HfSSe (space group C2/m), sheet, 1 layer | LDA | electron affinity χ 5.46 eV
fluorite cadmium difluoride (space group Fm-3m, No. 225), (111) facet, 19.0 Å thick film | GGA-PBEsol | electron affinity χ 5.44 eV [measured: CdF2 (fluorite, Fm-3m): electron affinity = 4 eV (single crystal, photoemission yield)]
In2AlP2As (space group P3m1, No. 156), (11-20) facet, 8.3 Å thick film | HSEsol | electron affinity χ 3.79 eV
scheelite-type lutetium vanadate (space group I4_1/a, No. 88), (001) facet, 11.0 Å thick film | r²SCAN | electron affinity χ 4.85 eV
Sn2GeSe6 (space group P-31m, No. 162), two-dimensional crystal, 2 layers thick | LAK | electron affinity χ 5.28 eV
Si2CGe (space group R3m, No. 160), (11-20) facet, 3.5 Å thick film | revPBE | electron affinity χ 4.08 eV
ordered Ge0.5Si0.5O2 (space group P2_1/c, No. 14), (010) facet, 4.4 Å thick film | HSE06@PBE | electron affinity χ 5.24 eV
ordered CdSe0.5Te0.5 (space group P4/nmm, No. 129), (100) facet, 4.2 Å thick film | r²SCAN | electron affinity χ 3.99 eV
beta-dimagnesium silicide, (110) facet, 11.2 Å thick film | RPBE | electron affinity χ 3.52 eV
tetragonal copper tetraiodomercurate, (101) facet, 16.2 Å thick film | GGA-PBEsol | electron affinity χ 4.30 eV
indium monophosphide, (110) facet, 8.3 Å thick film | PBE+D3(BJ) | electron affinity χ 3.70 eV [measured: electron affinity = 4.38 eV (single crystal, (110) face, photoelectric threshold minus gap)]
Al2NP (space group P3m1, No. 156), (11-20) facet, 3.5 Å thick film | HSE | electron affinity χ 2.78 eV